gas-phase reaction SiF4(NH2Me) → SiF4 + MeNH2; a collision-limit estimate on PBE0-D3(BJ) (remark: not checked against measurements); log10 of an upper bound on the high-pressure rate constant in s⁻¹ (200 °C): 12.2
gas-phase reaction YCp3(PMe3) → YCp3 + PMe3; a collision-limit estimate on r2SCAN-D4//PBE0-D3(BJ) (remark: not checked against measurements); log10 of an upper bound on the high-pressure rate constant in s⁻¹ (200 °C): 9.0; log10 of an upper bound on the high-pressure rate constant in s⁻¹ (300 °C): 10.7; log10 of an upper bound on the high-pressure rate constant in s⁻¹ (400 °C): 11.9
the gas-phase reaction PMe2(NiPr2) → PMe2 + NiPr2; a collision-limit estimate on ωB97M(2)//PBE0-D3(BJ) (remark: not checked against measurements); log10 of an upper bound on the high-pressure rate constant in s⁻¹ (200 °C): -11.9; log10 of an upper bound on the high-pressure rate constant in s⁻¹ (300 °C): -6.3; log10 of an upper bound on the high-pressure rate constant in s⁻¹ (400 °C): -2.3
gas-phase reaction Nb(NtBu)(OtBu)3 → Nb(NtBu)(OtBu)2 + OtBu; a collision-limit estimate on PBE0-D3(BJ) (remark: not checked against measurements); log10 of an upper bound on the high-pressure rate constant in s⁻¹ (200 °C): -27.4; log10 of an upper bound on the high-pressure rate constant in s⁻¹ (300 °C): -18.8; log10 of an upper bound on the high-pressure rate constant in s⁻¹ (400 °C): -12.8